Q: What does PBEsol give for Ti2CrMnO6 (space group R3)?
A: The formation energy from the elements is -2.5 eV atom⁻¹.

Task: estimate the PET-OMat-S (machine-learned potential) result for ZrPbCu2Te4 (space group Pm).
Answer: formation energy from the elements -0.4 eV atom⁻¹

Task: estimate the MACE-MPA-0 (machine-learned potential) result for Pt2Ni2GeSi3 (space group Pm).
Answer: formation energy from the elements -0.5 eV atom⁻¹

Task: estimate the LDA result for cubic FeVSb.
Answer: formation energy from the elements -0.2 eV atom⁻¹

Task: estimate the PBE+D3(BJ) result for ZnSeCl (space group P21/m).
Answer: formation energy from the elements -0.7 eV atom⁻¹

Task: estimate the PBEsol result for MoTa2Si6 (space group I4/mmm).
Answer: formation energy from the elements -0.5 eV atom⁻¹

Q: What does PBE give for NbLaSr2O6 (space group P4/mmm)?
A: The formation energy from the elements is -2.7 eV atom⁻¹.

Task: estimate the LDA result for In4As3P (space group P-43m).
Answer: formation energy from the elements -0.2 eV atom⁻¹

Q: What does WC give for Ti2SnBaO6 (space group Amm2) (remark: doubtful: it includes the strain energy of another functional's geometry)?
A: The formation energy from the elements is -2.8 eV atom⁻¹.

Task: estimate the SevenNet-0 (machine-learned potential) result for Ba4HfZrNb2O12 (space group P4/mmm).
Answer: formation energy from the elements -3.1 eV atom⁻¹

As measured, Ge3N4 (phase not stated) has a formation enthalpy of -65.3 kJ/mol (298 K).
Q: What does r²SCAN+D3(BJ) give for β-Ge3N4 (space group P63/m) (started as P63/m) (remark: doubtful: it includes the strain energy of another functional's geometry)?
A: The formation energy from the elements is -0.2 eV atom⁻¹.

Q: What does PBEsol give for CuTa (space group P4/nmm) (remark: doubtful: it includes the strain energy of another functional's geometry)?
A: The formation energy from the elements is 0.2 eV atom⁻¹.

Q: What does PBE give for InVO4 (space group P-421m)?
A: The formation energy from the elements is -1.8 eV atom⁻¹.

Q: What does LAK give for HfZr3O8 (space group Pmmm) (remark: doubtful: it includes the strain energy of another functional's geometry)?
A: The formation energy from the elements is -3.8 eV atom⁻¹.

Q: What does PET-MAD-S 1.6 (machine-learned potential) give for CaPb2PSb (space group P3m1)?
A: The formation energy from the elements is -0.5 eV atom⁻¹.

Q: What does PET-OMat-S+D3(BJ) (machine-learned potential) give for Al2TeSe (space group R3m)?
A: The formation energy from the elements is -0.4 eV atom⁻¹.

Task: estimate the PBEsol result for WHf2SiO8 (space group R3m).
Answer: formation energy from the elements -2.6 eV atom⁻¹

Q: What does PBE give for Ni2RhMo (space group P3m1) (remark: doubtful: it includes the strain energy of another functional's geometry)?
A: The formation energy from the elements is 0.1 eV atom⁻¹.

Task: estimate the rev-vdW-DF2 result for InBNP (space group P3m1).
Answer: formation energy from the elements 0.2 eV atom⁻¹

Q: What does vdW-DF2 give for ScAuO2 (space group P4/mmm) (remark: doubtful: it includes the strain energy of another functional's geometry)?
A: The formation energy from the elements is -1.7 eV atom⁻¹.

Task: estimate the TPSS result for AlKRb2F6 (space group Fm-3m).
Answer: formation energy from the elements -3.2 eV atom⁻¹

Q: What does PET-OMat-S (machine-learned potential) give for Hg2TeS (space group Cm)?
A: The formation energy from the elements is -0.1 eV atom⁻¹.

Q: What does r²SCAN give for ZnCdSeTe (space group P3m1)?
A: The formation energy from the elements is -0.7 eV atom⁻¹.

Task: estimate the PBE+U result for Fe3RbCs2F9 (space group R-3m).
Answer: formation energy from the elements -2.8 eV atom⁻¹

Experimentally, AlAs (F-43m) has a formation enthalpy of -120 kJ/mol.
Task: estimate the PET-OMAD-S (machine-learned potential) result for zinc-blende AlAs (space group F-43m).
Answer: formation energy from the elements -0.4 eV atom⁻¹

Task: estimate the SevenNet-l3i5 (machine-learned potential) result for AgRbI2 (space group P-3m1).
Answer: formation energy from the elements -0.9 eV atom⁻¹

Q: What does PBE give for ZrWSSe3 (space group P3m1) (remark: doubtful: it includes the strain energy of another functional's geometry)?
A: The formation energy from the elements is -0.8 eV atom⁻¹.

Task: estimate the PBEsol result for Sn6Cu5Pt (space group C2/m).
Answer: formation energy from the elements -0.2 eV atom⁻¹

Q: What does AM05 give for ZnMg3Ge2O8 (space group R-3m)?
A: The formation energy from the elements is -2.1 eV atom⁻¹.

Task: estimate the r²SCAN result for Fe3Ru3La2Si4 (space group P2/m) (remark: doubtful: it includes the strain energy of another functional's geometry).
Answer: formation energy from the elements -0.5 eV atom⁻¹

Task: estimate the MACE-MPA-0+D3(BJ) (machine-learned potential) result for Zn3CdSe4 (space group P-43m).
Answer: formation energy from the elements -0.7 eV atom⁻¹

Task: estimate the PBE result for ZrAl2PbO6 (space group R32) (remark: doubtful: it includes the strain energy of another functional's geometry).
Answer: formation energy from the elements -2.6 eV atom⁻¹